First-principles data

C$_2$H$_{16}$B$_9$N (space group P2$_1$) | r2SCAN + spin-orbit coupling | spin splitting of the valence band: 0.00 meV | spin splitting Δ$_{CB}$: 0.00 meV
AgBaF$_6$In (space group P312) | r2SCAN + spin-orbit coupling | spin splitting of the valence band: 57 meV | spin splitting Δ$_{CB}$: 0.00 meV
CsTl2AgCl4 (space group Cmcm) | r2SCAN + spin-orbit coupling | spin splitting of the valence band: 0.00 meV | valence-band linear Rashba/Dresselhaus spin-splitting coefficient: 0.00 eV Å | spin splitting Δ$_{CB}$: 0.00 meV | conduction band spin splitting parameter α$_c$: 0.00 eV Å
B$_2$Br$_8$RbTl (space group R$\bar{3}$) | r2SCAN + spin-orbit coupling | spin splitting of the valence band: 0.00 meV | valence-band linear Rashba/Dresselhaus spin-splitting coefficient: 0.00 eV Å | spin splitting Δ$_{CB}$: 0.00 meV | conduction band spin splitting parameter α$_c$: 0.00 eV Å
O$_4$TeZn (space group Pbcn) | r2SCAN + spin-orbit coupling | spin splitting of the valence band: 0.00 meV | valence-band linear Rashba/Dresselhaus spin-splitting coefficient: 0.00 eV Å | spin splitting Δ$_{CB}$: 0.00 meV | conduction band spin splitting parameter α$_c$: 0.00 eV Å
Cs4AlSbCl12 (space group P4/mmm) | r2SCAN + spin-orbit coupling | spin splitting of the valence band: 0.00 meV | valence-band linear Rashba/Dresselhaus spin-splitting coefficient: 0.00 eV Å | spin splitting Δ$_{CB}$: 0.00 meV | conduction band spin splitting parameter α$_c$: 0.00 eV Å
CdTiO3 (space group Pmc21) | r2SCAN + spin-orbit coupling | spin splitting of the valence band: 0.00 meV | spin splitting Δ$_{CB}$: 0.00 meV
Cd2PdF8 (space group C2/m) | r2SCAN + spin-orbit coupling | spin splitting of the valence band: 0.00 meV | valence-band linear Rashba/Dresselhaus spin-splitting coefficient: 0.00 eV Å | spin splitting Δ$_{CB}$: 0.00 meV | conduction band spin splitting parameter α$_c$: 0.00 eV Å
MgPaSbO6 (space group P-31c) | r2SCAN + spin-orbit coupling | spin splitting of the valence band: 0.00 meV | valence-band linear Rashba/Dresselhaus spin-splitting coefficient: 0.00 eV Å | spin splitting Δ$_{CB}$: 0.00 meV | conduction band spin splitting parameter α$_c$: 0.00 eV Å
H$_6$SSi$_2$ (space group Pbcn) | r2SCAN + spin-orbit coupling | spin splitting of the valence band: 0.00 meV | valence-band linear Rashba/Dresselhaus spin-splitting coefficient: 0.00 eV Å | spin splitting Δ$_{CB}$: 0.00 meV | conduction band spin splitting parameter α$_c$: 0.00 eV Å
Cs3SrCa2F9 (space group P-3m1) | r2SCAN + spin-orbit coupling | spin splitting of the valence band: 0.00 meV | valence-band linear Rashba/Dresselhaus spin-splitting coefficient: 0.00 eV Å | spin splitting Δ$_{CB}$: 0.00 meV | conduction band spin splitting parameter α$_c$: 0.00 eV Å
CuF$_6$K (space group C2/m) | r2SCAN + spin-orbit coupling | spin splitting of the valence band: 0.00 meV | valence-band linear Rashba/Dresselhaus spin-splitting coefficient: 0.00 eV Å | spin splitting Δ$_{CB}$: 0.00 meV | conduction band spin splitting parameter α$_c$: 0.00 eV Å